With PBEsol, we obtain for YInN2 (P3m1) (remark: doubtful) an ε∞ (isotropic average) of 8.015, a lattice thermal conductivity (κxx + κyy + κzz)/3 at 300 K of 28.74 W/m-K, a κph(300 K) perpendicular to the c axis of 31.60 W/m-K, a lattice thermal conductivity in the c direction at 300 K of 23.03 W/m-K, a directionally averaged lattice thermal conductivity at 300 K without isotope scattering of 28.79 W/m-K and a long-wavelength index of refraction (isotropic average) of 2.831.

Calculations on In2Ga3Al2Sb7 (R3m) with PBEsol yield a C44 of 23.15 GPa, a Poisson's ratio νH in the Hill approximation of 0.275, an empirically estimated Vickers hardness of 3.903 GPa, a longitudinal sound speed in the polycrystalline material of 3.987 km s⁻¹, a transverse elastic wave velocity in the polycrystal of 2.221 km s⁻¹ and a Debye characteristic temperature from elastic data of 235.8 K.

Calculations on 2H-TaTe2 (P63/mmc) with HSE06 yield a N(E) within ~0.2 eV of EF of 0.699 states/eV per atom.

With SG4, we obtain for InPO4 (I-4) a Hill-averaged shear modulus GH of 9.75 GPa, a Hill-averaged Young's modulus of 24.46 GPa, a C11 of 35.23 GPa, a C12 of -0.92 GPa and a C13 of 14.08 GPa.

Calculations on CsInW2O8 (P-3m1) with PBEsol yield a Hill-averaged shear modulus GH of 15.71 GPa, a Hill-averaged Young's modulus of 39.39 GPa, a C11 of 76.14 GPa, a C12 of 34.67 GPa and a C13 of 12.23 GPa.

With OFR2, we obtain for Mg6InAl (Amm2) a volume per atom of 21.1 Å^3/atom.

Calculations on Sn3CGe2 (I-4m2) with MACE-MPA-0 (machine-learned potential) yield a lowest Γ-point phonon frequency excluding acoustic modes (imaginary reported as negative) of 55.10 cm-1.

With TM, we obtain for Zn2SSe (P-4m2) (at 3 GPa) a volume per atom of 20.0 Å^3/atom.